Computed values

Calculations on wurtzite cadmium sulfide with GGA-PBEsol yield a formation enthalpy of -0.64 eV/atom. In the lab, it shows a formation enthalpy of -161.9 kJ/mol (greenockite, 298.15 K).
Calculations on a (112̄0)-oriented slab of ordered TaAs₀.₅P₀.₅ (roughly 10 angstroms thick) with r2SCAN+SOC yield an E_vac − E_F of 4.22 eV.
Calculations on orthorhombic ordered Zn₀.₇₅Cd₀.₂₅S₀.₇₅Se₀.₂₅ [No. 38] with RPBE yield a hole eff. mass (directional harmonic avg.) of 0.367 m0.
With r2SCAN+D3(BJ)-ATM, we obtain for trigonal ordered Bi₂Te₀.₂₅Se₀.₇₅ [No. 156] an electronic DOS in a window of about ±0.4 eV centered on the Fermi energy of 0.412 states/eV per atom.
With GGA-PBE, we obtain for a substitutional silver impurity at the nickel site in tetragonal Hf₂PtNiGe₂ [No. 115] (1 out of 4) an a of 4.293 Å, a c-axis lattice parameter of 6.116 Å, an avg. dopant–NN distance (8 neighbors) of 2.692 Å and a change in cell volume per atom of 2.296 %.
Calculations on the (112̄0) facet of trigonal LaYO₃ (lanthanum yttrium oxide) [No. 156] (3.8 Å thick layer) with GGA-PBEsol yield a specific surface energy of 1.03 J m⁻².
Calculations on a neutral aluminum vacancy defect (4-fold site) in a sheet of H₂Al₂SO₃ (cell size N_atoms = 32) with PBE+D3(BJ) yield an ionization potential of 5.73 eV.
With r²SCAN, we obtain for monoclinic ordered TiNiGe₀.₅Si₀.₅ [No. 11] a shortest interatomic distance d_min of 2.285 Å.
Calculations on SnP2S6 [R3] with HSE06@PBE yield a computed lowest direct bandgap of 2.246 eV.
Calculations on the (112̄0) facet of rhombohedral ordered Sn₀.₅Ge₀.₂₅Si₀.₂₅ [No. 160] (hydrogen-terminated film, 4.2 Å thick) with PW91 (remark: doubtful: it includes the strain energy of another functional's geometry) yield a γ (relative to bulk and molecular H₂) of 0.193 J m⁻².
Calculations on orthorhombic LiAg₃O₂ [No. 72] with HSE06@PBE yield a computed maximum bandgap in the neighbourhood of the Fermi energy of 1.704 eV and a computed ε(lowest unoccupied) − ε(highest occupied) of 1.704 eV.
Calculations on the (100) facet of monoclinic CoNiSi₄ [No. 12] (18.5 Å thick layer) with GGA-PBE (remark: doubtful: it includes the strain energy of another functional's geometry) yield a specific surface energy of 1.26 J m⁻².